Computed values

compound  symmetry  case  method  remark  result
FePt3Ni8  P2/m, no. 10  -  PBEsol+DMFT  -  largest persistent d-electron local moment in the paramagnet 2.644 μ_B; max. instantaneous d moment 2.854 μ_B
copper indium diselenide  Cmmm, no. 65  P2/m configuration, 67% heteroatomic pairs  DFT-PBEsol  doubtful  relative energy vs. R-3m ordering 32.06 meV/atom